First-principles data

| Compound | Symmetry | System | Method | Remark | Result |
|---|---|---|---|---|---|
| 4H-SiC | P63mc | Mg on Si's site next to interstitial H, 4H polytype, charge 0, spin 1/2, on the quasi-cubic site of Si, about C1 symmetry, nucleus: Si with 4 C at 1.85 to 1.89 Å, 1.85 Å from the atom with the most spin, the lower in isotropic coupling's size of 2 such | DD-PBE0 on HSE06 geometries | - | Voronoi spin population of the atom 0.002 electrons |
| wurtzite GaN | P63mc | iron incorporated on the gallium sublattice adjacent to the gallium vacancy, charge -2, spin 3, about C1 symmetry, nucleus: Fe with 4 N at 1.84 to 2.00 Å, part of the defect and with the most spin | HSE06 | - | Voronoi spin population of the atom 4.073 electrons; s-projected spin magnetization within the atom's PAW sphere 0.020 electrons; local p-channel spin population (PAW-sphere projection) 0.085 electrons; integrated d spin density inside the atomic PAW sphere 3.879 electrons |
| diamond cubic Si | - | substitutional carbon impurity adjacent to a substitutional nitrogen impurity, charge 0, spin 1/2, about C3v symmetry, nucleus: Si with 4 Si at 2.35 to 2.36 Å, 4.03 Å from the atom with the most spin, mean of 3 alike | DD-PBE0 on HSE06 geometries | sensitive to the k-mesh | Voronoi spin population of the atom 0.003 electrons |
| monoclinic HfO2 | - | silicon incorporated on the hafnium sublattice adjacent to the oxygen vacancy, charge -1, spin 1/2, on the O site with 3 Hf at a mean 2.08 Å, about C1 symmetry, nucleus: Hf with 6 O at 2.02 to 2.20 Å, 3.42 Å from the atom with the most spin | PBEsol on HSE06 geometries | - | Voronoi spin population of the atom 0.043 electrons |
| HfSiO4 | I41/amd | vacancy of Hf, charge +2, spin 1, about C2 symmetry, nucleus: Hf with 8 O at 2.04 to 2.39 Å, 2.34 Å from the atom with the most spin, mean of 2 alike | r2SCAN on HSE06 geometries | the state is in doubt | Voronoi spin population of the atom -0.010 electrons |
| zinc-blende GaP | F-43m | vacancy of Ga, charge -1, spin 1, about C3v symmetry, nucleus: P with 3 Ga at 2.34 to 2.36 Å, with the most spin, mean of 3 alike | r2SCAN on HSE06 geometries | - | Voronoi spin population of the atom 0.426 electrons |
| quartz (SiO2) | P3221 | tin incorporated on the silicon sublattice adjacent to a fluorine interstitial defect, charge 0, spin 1/2, about C1 symmetry, nucleus: Sn with 4 O at 1.90 to 2.07 Å and 1 F at 2.02 Å, part of the defect, 2.07 Å from the atom with the most spin | r2SCAN on HSE06 geometries | HSE06, which gave the structure, may spread the hole too far | Voronoi spin population of the atom -0.009 electrons |
| ordered Hf0.5Zr0.5O2 | Pc | aluminum incorporated on the zirconium sublattice adjacent to the oxygen vacancy, polar orthorhombic phase, Hf and Zr in alternate (001) planes, charge +2, spin 1/2, on the O site with 2 Hf and 2 Zr at a mean 2.19 Å, about C1 symmetry, nucleus: Hf with 7 O at 2.02 to 2.34 Å, 2.34 Å from the atom with the most spin | DD-PBE0 on HSE06 geometries | - | Voronoi spin population of the atom -0.006 electrons |
| β-Si3N4 | P63/m | vacancy of N, charge -2, spin 1/2, on the N site with 3 Si at a mean 1.74 Å, about Cs symmetry, nucleus: Si with 4 N at 1.70 to 1.75 Å, 3.23 Å from the atom with the most spin | HSE06 | - | Voronoi spin population of the atom 0.018 electrons; s-projected spin magnetization within the atom's PAW sphere 0.007 electrons; local p-channel spin population (PAW-sphere projection) 0.008 electrons; integrated d spin density inside the atomic PAW sphere 0.002 electrons |
| zinc-blende Si0.5Ge0.5 | F-43m | germanium vacancy adjacent to a fluorine interstitial defect, an ordered alloy, charge -2, spin 1/2, about Cs symmetry, nucleus: Si with 4 Ge at 2.40 Å, 6.13 Å from the atom with the most spin, mean of 2 alike | PBEsol on HSE06 geometries | - | Voronoi spin population of the atom 0.011 electrons |
| m-ZrO2 | - | arsenic incorporated on the oxygen sublattice, charge +2, spin 1/2, on the O site with 3 Zr at a mean 2.09 Å, about C1 symmetry, nucleus: Zr with 6 O at 2.05 to 2.21 Å and 1 As at 2.58 Å, 2.58 Å from the atom with the most spin | HSE06 | this charge is never the stable one | Voronoi spin population of the atom 0.057 electrons; s-projected spin magnetization within the atom's PAW sphere 0.005 electrons; local p-channel spin population (PAW-sphere projection) 0.002 electrons; integrated d spin density inside the atomic PAW sphere 0.031 electrons; f-orbital spin population in the atom's PAW sphere 0.001 electrons |
| sinoite (Si2N2O) | - | aluminum incorporated on the silicon sublattice adjacent to a hydrogen interstitial defect, charge -1, spin 1/2, about C1 symmetry, nucleus: Si with 1 O at 1.62 Å and 3 N at 1.71 to 1.73 Å, 2.89 Å from the atom with the most spin | HSE06 | this charge is never the stable one | Voronoi spin population of the atom -0.001 electrons; local p-channel spin population (PAW-sphere projection) -0.001 electrons |